DFT results

Crystal & Space group & Functional & Remark & θ_D from the mean sound velocity [K] & experiment \\
\hline
Al₄PAs₂Sb & #38 & SevenNet-l3i5+D3(BJ) (machine-learned potential) & - & 322.1 & - \\
wurtzite aluminium phosphide & - & DFT-PBEsol & - & 525.3 & AlP (F-43m): Debye temperature = 687 K (300 K) \\
CSiO₄ & #20 & SevenNet-l3i5+D3(BJ) (machine-learned potential) & - & 683.1 & - \\
SnMgLi₂Y₂ & #187 & DFT-PBE & - & 296.4 & - \\
Ni2NCl & P-4m2 & DFT-PBEsol & - & 319.1 & - \\
SnSi₂N₄ & #74 & PET-MAD-S 1.6+D3(BJ) (machine-learned potential) & - & 917.0 & - \\
B2 CoFe & - & DFT-PBE & - & 488.1 & - \\
AgVLu & #42 & MACE-MPA-0 (machine-learned potential) & doubtful: it relaxed to a cell whose proportions differ from the given one's by over 8% & 231.4 & - \\